Task: estimate the GGA-PBEsol result for Zr2PH2 (P-3m1).
Answer: coherence length without defects 3490 nm, product of λ and the phonons' mean square energy 884 meV², London penetration depth without defects 44 nm and logarithmic mean energy of the phonons that couple 25.7 meV